Calculated properties

Ti-doped polar orthorhombic ZrO2 (Pca2₁) with Ti on 6.25% of cation sites, σ = 0, Zr30Ti2O64 SQS (one configuration), homogeneous P reversal through P4_2/nmc | r2SCAN+rVV10 | V/N_cation at the transition state 33.79 Å^3 | calculated band gap (at the transition state) 3.56 eV
polar orthorhombic (Pca21) ZrO2 with Gd on 6.25% of the cation sites and compensating vacancies on 1.56% of the O sites, Zr30Gd2O63 SQS (one configuration), (001) film strained biaxially by -1%, collective polarization reversal, anions crossing the cation planes, Pbcm-mediated | r2SCAN+rVV10 (remark: 4f levels left out) | V/N_cation at the transition state 33.37 Å^3 | calculated band gap (at the transition state) 3.53 eV